Crystal; Functional; Remark; Thermochemical threshold energy at 0 K [eV]
gas-phase dissociative ionization e⁻ + SePhCl → SePh⁺ + Cl + 2 e⁻; ωB97M-V//ωB97X-D3(BJ); not checked against measurements; 10.73